Compound	Symmetry	System	Theory	Remark	Result
PdCo2NiO4	P2/m	-2.25% biaxial strain in the (100) plane, other dimensions held	DFT (PBE)	-	energy relative to the unstrained cell 18.60 meV/atom; mean in-plane stress, positive in tension -13.51 GPa
orthorhombic CoNi₃	Cmmm	(001)-plane biaxial strain: -1%	MACE-MPA-0 (machine-learned potential)	-	energy relative to the unstrained cell 2.973 meV/atom; mean in-plane stress, positive in tension -4.410 GPa
cassiterite (SnO₂)	-	uniaxially strained by -1.5% along [001]	rigid-ion Morse (force field)	-	energy relative to the unstrained cell 3.019 meV/atom; uniaxial stress, positive in tension -5.423 GPa
tetragonal ordered Sn₀.₂₅Si₀.₇₅	P4̄m2	[100], [001] shear strain component = +1.8%	optB88-vdW	-	energy relative to the unstrained cell 1.407 meV/atom; shear stress 1.042 GPa
ordered ZrSe₁.₅S₁.₅	-	2D sheet, ε_biax = +1% in plane	DFT (LDA)	-	energy relative to the unstrained cell 1.626 meV/atom; mean in-plane stress, positive in tension 1.164 N/m
trigonal PdInSn₂	P3̄m1	(101̄0)-plane biaxial strain: +2.4%	PET-OMat-S (machine-learned potential)	-	energy relative to the unstrained cell 5.210 meV/atom; mean in-plane stress, positive in tension 1.400 GPa
MnCoAgSn	F-43m	+1.6% uniaxial strain along [111], other dimensions held	SevenNet-l3i5 (machine-learned potential)	-	energy relative to the unstrained cell 1.795 meV/atom; uniaxial stress, positive in tension 2.215 GPa
YIn2Cu3O6	C2/m	-1.2% uniaxial strain along [001]	DFT (PBEsol)	-	energy relative to the unstrained cell 0.681 meV/atom; uniaxial stress, positive in tension -1.232 GPa
rhombohedral ScSb₃Se₄Te₂	R3m	(0001)-plane biaxial strain: -0.5%	DFT (LDA)	-	energy relative to the unstrained cell 0.408 meV/atom; mean in-plane stress, positive in tension -0.490 GPa
hexagonal ScN	P6₃/mmc	(0001)-plane biaxial strain: -0.75%	DFT (LDA)	-	energy relative to the unstrained cell 1.781 meV/atom; mean in-plane stress, positive in tension -3.031 GPa
trigonal ordered In₀.₅Ga₀.₅Sb	P3m1	uniaxially strained by -3.6% along [112̄0]	DFT (LDA)	-	energy relative to the unstrained cell 9.257 meV/atom; uniaxial stress, positive in tension -2.778 GPa
Ta3NbO10	Pm	+1% uniaxial strain along [001]	PET-OMat-S (machine-learned potential)	-	energy relative to the unstrained cell 0.961 meV/atom; uniaxial stress, positive in tension 2.182 GPa
monoclinic ordered Sn₀.₂₅Ge₀.₅Si₀.₂₅	Cm	uniaxially strained by -3% along [100]	GFN1-xTB (tight binding)	-	energy relative to the unstrained cell 6.621 meV/atom; uniaxial stress, positive in tension -2.670 GPa
Mg14SnSb	Amm2	-1.2% biaxial strain in the (001) plane	PET-MAD-S 1.6 (machine-learned potential)	doubtful: it relaxed to a cell whose proportions differ from the given one's by over 8%	energy relative to the unstrained cell 1.431 meV/atom; mean in-plane stress, positive in tension -0.847 GPa
hexagonal TaVN₂	P6̄	(0001)-plane biaxial strain: -1%	PET-OMAD-S (machine-learned potential)	-	energy relative to the unstrained cell 4.185 meV/atom; mean in-plane stress, positive in tension -6.539 GPa
Ge2Sb2Te5	Cm	+3% biaxial strain in the (001) plane	CHGNet 0.3.0 (machine-learned potential)	-	energy relative to the unstrained cell 3.944 meV/atom; mean in-plane stress, positive in tension 0.574 GPa
Pb2SeTe	R-3m	+1% biaxial strain in the (0001) plane, other dimensions held	GFN1-xTB (tight binding)	-	energy relative to the unstrained cell 3.642 meV/atom; mean in-plane stress, positive in tension 2.022 GPa
trigonal ordered Mg₀.₃₇₅Cd₀.₆₂₅	P3m1	uniaxially strained by +1.5% along [11̄00]	DFT (PBEsol)	doubtful	energy relative to the unstrained cell 0.576 meV/atom
β-Sn₃N₄	-	uniaxially strained by -1% along [0001]	DFT (PBEsol)	-	energy relative to the unstrained cell 1.190 meV/atom; uniaxial stress, positive in tension -2.223 GPa
tetragonal Na₄AsBr	I4/mmm	(001)-plane biaxial strain: -2%	DFT (PBE)	-	energy relative to the unstrained cell 4.137 meV/atom; mean in-plane stress, positive in tension -0.903 GPa
cubic Ni₄N	P4̄3m	(001)-plane biaxial strain: +2%	PET-OMAD-S (machine-learned potential)	-	energy relative to the unstrained cell 0.549 meV/atom; mean in-plane stress, positive in tension 0.606 GPa
monoclinic ordered MoS₁.₇₅Se₀.₂₅	Cm	uniaxially strained by +1% along [010]	PBE+D3(BJ)	-	energy relative to the unstrained cell 1.014 meV/atom; uniaxial stress, positive in tension 2.021 GPa
monoclinic Ca₂Ag₃Ga₃	Pm	(010)-plane biaxial strain: +1.5%	PET-OMat-S (machine-learned potential)	-	energy relative to the unstrained cell 2.043 meV/atom; mean in-plane stress, positive in tension 1.009 GPa
rhombohedral ScTlSe₂	R3̄m	uniaxially strained by -2.4% along [0001]	DFT (r2SCAN)	-	energy relative to the unstrained cell 3.485 meV/atom; uniaxial stress, positive in tension -1.712 GPa